With r2SCAN+rVV10, we obtain for an isolated Bi adatom on the 4H SiC(0001) surface in which each top Si atom carries a single H (unreacted with the surface) (remark: this method missed its lab check; rests on an intact structure that is metastable against reacting with the surface) a binding energy relative to the free atom (positive = bound) of 0.16 eV.
Calculations on the etch step *Ga + *OH + HF(g) + NH3(g) → *Ga-F + H2O(g) + NH3(g) (HF turning OH into H2O, with NH3 as the proton's relay) on GaN (0001) face bearing H₂O on one in four first-layer Ga atoms and OH on all the others (1.05 nm² cell) with ωB97M-V//r2SCAN+rVV10 (remark: not checked against measurements; a barrierless path may exist; a higher saddle may lie on the way; the polar slab has an unscreened field; the saddle covers only a later part of the step; the saddle covers only part of the step; the saddle may be that of another motion; the surface is metastable, as it has a lower form) yield a reverse activation energy from an intermediate of 0.53 eV.
With DD-PBE0 on HSE06 geometries, we obtain for C on N's site next to Ge on Al's site in wurtzite AlN (P63mc) (charge +1, spin 1/2, about Cs symmetry, nucleus: N with 4 Al at 1.86 to 1.91 Å, 3.15 Å from the atom with the most spin, mean of 2 alike) an isotropic ¹⁴N hfcc of 2.02 MHz, an axial part b of the ¹⁴N hyperfine interaction (A∥ = a_iso + 2b) of 1.57 MHz and a spin density integrated over the atom's Voronoi cell of 0.026 electrons.
With HSE06, we obtain for Sr on Hf's site next to W on Hf's site in HfZrO4 (Pc) (polar orthorhombic phase, Hf and Zr in alternate (001) planes, charge +1, spin 1/2, about C1 symmetry, nucleus: W with 7 O at 1.77 to 2.30 Å, part of the defect, 3.77 Å from the atom with the most spin) (remark: this charge is never the stable one) a spin density integrated over the atom's Voronoi cell of -0.001 electrons.
Calculations on a Ga atom (bonded to 4 O; 3.36 Å from the defect) at an O vacancy holding two H (charge 0; as two H on metals; the missing O was bonded to 2 Ga and 1 Zn; nearest metals Ga at 2.0 Å, Zn at 2.0 Å, Ga at 2.3 Å, Ga at 3.2 Å and Ga at 3.2 Å) in non-crystalline Ga-Zn oxide of metal composition Ga:Zn = 2:1 with LAK on r2SCAN geometries (remark: such values missed their lab check; a learned potential made the glass) yield a C_Q(⁷¹Ga) of -19.6 MHz.
With r2SCAN, we obtain for a nearest-neighbor V_O–Y_Hf pair in monoclinic hafnia (on the O site with 3 Hf neighbours at a mean 2.08 Å, net spin 0 μB at charge -1 and 1 μB at charge -2) (remark: the pair isn't bound at some charges; one charge would lose its carrier to a band; such values missed their lab check) a Franck–Condon shift dFC in charge state -1, from the geometry of charge state -2 of 0.74 eV, a SHR in charge state -1, from the geometry of charge state -2 of 18, a ħω_eff, charge state q = -1, along the -1/-2 configuration coordinate of 32 meV and a ħω_eff, charge state q = -2, along the -1/-2 configuration coordinate of 29 meV.
Calculations on one layer of WS₂ placed on one layer of In₂Se₃ in its polar α phase (√7×√7 on 2×2 cells, rotated by 19°, the polar layer strained to fit, the polar layer's dipole away from WS2, which lies on its sixfold side) with rev-vdW-DF2 with spin-orbit coupling (remark: not checked against measurements; rough, as the gap is nearly or fully closed) yield a valence band edge Ev of WS₂ referenced to the vacuum level beneath the polar layer of -4.825 eV, a conduction band discontinuity, Ec(WS₂) − Ec(polar layer) of 1.546 eV and a WS₂ CBM referenced to the vacuum level on the polar-layer side of -3.213 eV.
Calculations on diffusion of the pair of substitutional C and a vacancy on N sites along the (11-21) twin boundary in WC-type TaN with r2SCAN (remark: not checked against measurements) yield an energy of the defect at the boundary minus that of the same defect in bulk TaN of -1.45 eV.
Calculations on ZnO (P63mc) with Ge on 6.25% of the Zn sites (2.6×10²¹ cm⁻³) (periodic array of neutral dopants, at the undoped r2SCAN lattice, site symmetry m, no spin-orbit coupling) with r2SCAN (remark: not checked against measurements) yield a shift on doping of the fourth-lowest level into which the valence band edge splits of 0.199 eV and a spectral weight of the fourth-lowest level into which the valence band edge splits of 10 %.
Calculations on the band of the antisymmetric Al-C stretch of CH3 bonded to Al (one mode per cell) at the reacting site after the step O-SiMe3* + AlMe3 → O-AlMe2* + SiMe4 (earlier: SiMe3(NMe2) binds at O-H and loses NMe2 as HNMe2) on hydroxylated alpha-Al₂O₃ (0001) carrying 15.3 × 10¹⁴ bridging OH/cm² (1.4 nm² cell) with r2SCAN+rVV10 (remark: not checked against measurements; the product may have lower forms; less sure, as it couples to atoms that were held) yield an IIR per cell (E ⊥ surface) of 0.3 km/mol.
Calculations on vanadium replacing Zr in zircon (ZrSiO₄) with DD-RSH-CAM (remark: this method missed its lab check on levels) yield a photoluminescence linewidth at 300 K for recombination of a conduction-band electron with the defect in charge state 0 of 0.82 eV.
With RPBE on rescaled r2SCAN geometries, we obtain for F at a vacancy trap on the Ni sublattice of Al₃Ni₂ (No. 164) (F next to 2 Al) (remark: not checked against measurements) a vacancy trapping energy of interstitial fluorine neglecting zero-point energy (positive when trapping is favorable) of 0.93 eV and a zero-point-corrected vacancy binding energy E_bind of interstitial F (ZPE from r2SCAN, positive when binding is favorable) of 0.93 eV.
With HSE06, we obtain for Be on C's site next to a vacancy of C in C (Fd-3m) (in its lowest form at each charge) a ΔEf (q = 0) at a hydrostatic volume change ΔV/V0 = -1.5% of 0 meV, a ΔEf (q = 0) at a hydrostatic volume change ΔV/V0 = +1.5% of -15 meV, a formation energy shift for q = 0 under -2% in-plane biaxial strain on (001), energetically preferred orientation of -76 meV, a formation energy shift for q = 0 under +2% in-plane biaxial strain on (001), energetically preferred orientation of -108 meV, an E_form(ε = -1%) − E_form(ε = 0), uniaxial σ ∥ [110], q = 0, lowest-energy orientation of -92 meV and an E_form(ε = +1%) − E_form(ε = 0), uniaxial σ ∥ [110], q = 0, lowest-energy orientation of -102 meV.
With r2SCAN+rVV10 with PBEsol's Born charges and ε∞, we obtain for perovskite-structured PbTiO₃ ((111) film at -2% biaxial strain, space group P1, pseudocubic axes a ≤ b ≤ c, single domain at 0 K and fixed strain) (remark: this method missed its lab check; functionals give different space groups; the cell is polar, so this may be a frozen ferroelectric's response; one mode may be slightly unstable) an avg. static dielectric constant κ of 178, an out-of-plane static dielectric constant of 73.6, a static relative permittivity along the a axis of 232, a zero-frequency dielectric constant for E ∥ b of 214 and a zero-frequency relative permittivity for E ∥ c of 87.1.
With harmonic transition-state theory on optB88-vdW//rev-vdW-DF2, we obtain for the reaction Al(C₂H₅)F₂* → Al(C₂H₅)F* + F* on Al-terminated D023-ZrAl₃(110) (remark: the same calculation in rev-vdW-DF2 missed its lab check on barriers) a decadic logarithm of the forward rate coefficient in s⁻¹ at 200 °C of 8.1, a decadic logarithm of the forward rate coefficient in s⁻¹ at 300 °C of 9.0, a decadic logarithm of the forward rate coefficient in s⁻¹ at 400 °C of 9.6, a log10 of the reverse rate coefficient in s⁻¹ per surface site at 300 °C, for unit coverages of the reacting species of 11.0 and a log10 of the reactive sticking coefficient at 300 °C of 0.0.
Calculations on an O atom (bonded to 2 In and 1 Zn; 2.90 Å from the defect) at an O vacancy holding one H (charge +1; as H on metal; the missing O was bonded to 4 Zn; nearest metals Zn at 1.9 Å, Zn at 2.0 Å, Zn at 2.1 Å, Zn at 2.7 Å and Zn at 3.4 Å) in amorphous In-Zn oxide (In:Zn = 1:3) with LAK on r2SCAN geometries (remark: such values missed their lab check; a learned potential made the glass) yield a ¹⁷O QCC (C_Q) of 3.95 MHz.
Calculations on interstitial O near the interface of SiO2 on 4H-SiC(1-100) (0.1 Å into the amorphous SiO2 from interface 2, bonded to 3 Si at charge +2, bonded to 2 Si at charge -2) with TASK (remark: one site in one model; shallow levels aren't counted; includes a wider rearrangement of the stack; its rebonding leaves an atom further out short of a bond; the defect moves or rebonds away from this site; its depth differs with its charge) yield a stable charge state at the VBM of 4H-SiC of 2 e and a stable charge state at the CBM of 4H-SiC of -2 e.
Calculations on P on O's site in MgZnO2 (Pmc21) (an ordered alloy, on the 2a site with 2 Mg + 2 Zn neighbours at a mean 1.98 Å) with r2SCAN yield a net atomic charge of P from Bader analysis, defect charge state +7 of 3.89 e, a net atomic charge of P from Bader analysis, defect charge state +5 of 2.34 e, a net atomic charge of P from Bader analysis, defect charge state +3 of 1.08 e, a net atomic charge of P from Bader analysis, defect charge state 0 of -1.09 e and a net atomic charge of P from Bader analysis, defect charge state -1 of -1.61 e.
Calculations on the elementary step SiHCl₃(ads) → SiHCl₂(ads) + Cl(ads) on Ni-terminated δ-Ni₂Si(100) (cell axes b < a < c) at Ni precoverage of 22.9 nm⁻² (1.05 nm² cell) with harmonic transition-state theory on RPBE//rev-vdW-DF2 (remark: the saddle is mainly another motion than the bond's breaking) yield a log10 of the reverse rate coefficient in s⁻¹ per surface site at 300 °C, for unit coverages of the reacting species of -8.5 and a log10 of the reactive sticking coefficient at 300 °C of -8.0.
With r2SCAN+rVV10 on rescaled PBEsol geometries, we obtain for the solute Bi on the (110) surface of Mo (Im-3m) (unreconstructed, with the step along [1-11], on the vicinal (5 4 -1) surface with terraces 11.5 Å wide, one Bi per 8.1 Å of step) (remark: this method missed its lab check) a step binding energy (most stable step site vs. most stable terrace site, positive if the step is favored) of 0.59 eV, a change in step line energy upon Bi segregation from the terrace to the step edge of -72 meV/Å, a log10 enrichment factor of the preferred step site over the preferred terrace site from dilute-limit Boltzmann statistics at 25 °C of 10.0, a log10 enrichment factor of the preferred step site over the preferred terrace site from dilute-limit Boltzmann statistics at 200 °C of 6.3 and a log10 enrichment factor of the preferred step site over the preferred terrace site from dilute-limit Boltzmann statistics at 400 °C of 4.4.
Calculations on a Zn atom (bonded to 5 O at 1.99 to 2.21 Å) in amorphous InGaZnO_x (In/Ga/Zn molar ratio 3/2/1) (defect-free, quenched sample 8) with r2SCAN (remark: such values missed their lab check; a learned potential made the glass) yield a C_Q (e²qQ/h) of ⁶⁷Zn of 10.8 MHz and an EFG asymmetry parameter η of 0.57.
With TASK on r2SCAN+rVV10 geometries, we obtain for a shorted capacitor of polar (Pca21) ZrO2 (001) on Ti-ended TiN(111) and under Mo(110) (8 cation planes thick, rock-salt TiN and bcc Mo strained to fit the film, abrupt single-domain model, polarization counted from cubic fluorite, polarized away from the top interface) (remark: the same calculation in HSE06 missed its lab check; a band edge is near the Fermi level in r2SCAN+rVV10, so carriers may spill into the film; electrons in the film probably pin an interface's barrier) a φBn at the interface where P points from the electrode into the film of 1.59 eV, an electron barrier height for polarization directed toward the interface of 0.23 eV, a Schottky barrier for holes ΦBp (P away from the contact) of 3.54 eV and a hole injection barrier at the electrode to which the polarization points of 4.90 eV.
Calculations on the reaction H2O* → OH* + H* on Ir(211) precovered with 14.6 F per nm² (1.09 nm² cell) with optB88-vdW//rev-vdW-DF2 (remark: the same calculation in rev-vdW-DF2 missed its lab check on clean surfaces' barriers; the layer has a lower arrangement that the search missed; the barrier may be too high, as the path starts above the reactants' lowest state; the layer rearranges into a higher form than its reference, and a lower one may exist) yield an activation energy (Ea) relative to the adsorbed reactant state of 2.65 eV, a TS energy vs. gas-phase reactant of 0.80 eV and a coverage-induced shift of the transition-state energy from its clean-surface value, both relative to the gas phase of 0.88 eV.
With ωB97M-V//ωB97X-D3(BJ), we obtain for the gas-phase addition WO2Cl2 + SiH3N(CH3)2 → WO(N(CH3)2)(SiH3O)Cl2 (remark: not checked against measurements) a reaction enthalpy ΔHr (298 K) of -106.5 kJ/mol, a reaction Gibbs energy ΔrG at 100 °C and 1 bar of -44.1 kJ/mol, a reaction Gibbs energy ΔrG at 200 °C and 1 bar of -26.1 kJ/mol, a reaction Gibbs energy ΔrG at 300 °C and 1 bar of -8.1 kJ/mol and a reaction Gibbs energy ΔrG at 400 °C and 1 bar of 9.9 kJ/mol.
Calculations on the recoil ejection of OH from the surface of Si0.5Ge0.5(100)-(2×1), with one H on each dimer atom, then modified (added O: 13.1 per nm²) (kick along the outward normal to the group OH as a whole, which has 1 O-Si bond to the surface and whose O lies 0.26 Å below the highest atom, 1.22 nm² cell at 0 K) with r2SCAN (remark: not checked against measurements) yield a single-point removal energy of neutral OH with no geometry optimization of 5.85 eV.
With RPBE on r2SCAN geometries, we obtain for Ag in solid solution in HfB₂ (hafnium diboride) (No. 191) (rich limits set by the pure elements or spontaneous vacancies, ignoring other compounds) (remark: the same calculation in r2SCAN missed its lab check; may not be converged with the cell's size; this route is in doubt) an activation energy for Hf-vacancy-mediated diffusion at equilibrium under Hf-rich conditions, referenced to the most stable site of 10.55 eV and an equilibrium activation energy Q for diffusion via Hf vacancies in the B-rich limit, measured from its lowest-energy site of 6.30 eV.
With RPBE//rev-vdW-DF2, we obtain for CHOH adsorbed on CO-precovered Rh(211) with 9.4 CO per nm² (1.07 nm² cell) (remark: the same calculation in rev-vdW-DF2 missed its lab check on clean surfaces) a formation energy relative to CH₄(g), H₂O(g) and H₂(g) of 2.37 eV.
Calculations on an In atom (bonded to 5 O; to 4 O without the defect; 3.59 Å from the defect) at an O vacancy with one H 3.0 Å away (charge -1; as H on metal; the missing O was bonded to 1 Ga and 2 Zn; the metals nearest to the vacant site are Ga at 1.6 Å, Zn at 1.7 Å, Zn at 2.0 Å, Zn at 3.0 Å and Zn at 3.2 Å) in amorphous In-Ga-Zn oxide (In:Ga:Zn = 5:1:3) with LAK on r2SCAN geometries (remark: such values missed their lab check, which had only other elements; a learned potential made the glass; it may ionize in a larger cell; metals trap two of the electrons, and in HSE06 such forms are almost never as stable as charge +1; the sign means little, as η is near 1) yield a quadrupole coupling constant C_Q of ¹¹⁵In of 268 MHz.
With r2SCAN on r2SCAN+rVV10 geometries, we obtain for intact adsorbed BuPO3H2 on hydroxylated anatase TiO₂(001) slab with 4.7 terminally bound OH per nm² of surface (coverage 0.78 per nm²) (remark: the real surface's full reconstruction is left out) a change in vacuum level on adsorption (after minus before) of -0.63 eV.
With r2SCAN+rVV10 + harmonic transition-state theory on rescaled r2SCAN geometries and vibrations, we obtain for S migration by the interstitial mechanism in IrO2 (P42/mnm) (at rest S takes a site of O and pushes that atom out, in the fastest direction, along [001], under 1 bar of S2, as if the solution stayed dilute and no compound formed) (remark: not checked against measurements) a log₁₀[Φ/(atoms m⁻¹ s⁻¹)] at 100 °C of -49.0, a log₁₀[Φ/(atoms m⁻¹ s⁻¹)] at 400 °C of -19.5 and a log₁₀[Φ/(atoms m⁻¹ s⁻¹)] at 800 °C of -5.7.
Calculations on the third TS in breaking the Si-Si bond of the silicon model cluster Si(SiH₃)F₂-SiH₃ with OH⁻ ions in water (no further explicit waters, etchant at 1 mol/L, associative path; at this point: H transfer) with B3LYP-D4/C-PCM yield a Si–Si(leaving group) distance of 4.080 Å and a modulus of the imaginary frequency ωi of 436 cm-1.
With HSE06 ΔSCF on r2SCAN geometries, we obtain for an O atom (neighbours Ga at 1.79 Å (which has 4 O), Ga at 1.81 Å (5 O), Zn at 2.03 Å (4 O)) in non-crystalline Ga-Zn oxide of metal composition Ga:Zn = 1:1 (defect-free, quenched sample 3) (remark: not checked against measurements; a learned potential made the glass) an O 1s core-level shift (CLS) from the mean O binding energy in the pristine film of -0.69 eV.